Computed values

In-doped 3C-SiC (F-43m, 4.5×10²⁰ cm⁻³, 0.926% of C sites substituted) (periodically repeated neutral dopants, lattice constants fixed at the undoped r2SCAN values, no SOC) was studied in TASK on r²SCAN geometries (remark: not checked against measurements), where its calculated mean energy of the majority-spin In p level in the gap (above the valence band edge) equals 1.33 eV, its calculated bottom of the majority-spin In p level in the gap (above the valence band edge) equals 1.28 eV, its calculated top of the majority-spin In p level in the gap (above the valence band edge) equals 1.38 eV, its electron filling of the majority-spin indium p level in the bandgap equals 100 % and its share on In of the majority-spin In p level in the gap equals 31 %.

3C-SiC (F-43m) with In on 1.56% of the C sites (7.6×10²⁰ cm⁻³) (periodic array of neutral dopants, at the undoped r2SCAN lattice, no spin-orbit coupling) was studied in TASK on r²SCAN geometries (remark: not checked against measurements), where its calculated mean energy of the majority-spin In p level in the gap (above the valence band edge) equals 1.47 eV, its calculated bottom of the majority-spin In p level in the gap (above the valence band edge) equals 1.09 eV, its calculated top of the majority-spin In p level in the gap (above the valence band edge) equals 1.77 eV, its electron filling of the majority-spin indium p level in the bandgap equals 100 % and its share on In of the majority-spin In p level in the gap equals 31 %.